{"formula": "AlB2-type ScB2", "sg": "P6/mmm", "xc": "PBEsol", "ρ_ph(300 K) in the ab plane [μΩ-cm]": 7.257, "e-ph coupling constant": 0.296, "conduction-electron mean free path at 300 K [nm]": 14.18, "measured": "resistivity 55 μΩ cm (293 K, approximate, read from a figure)"}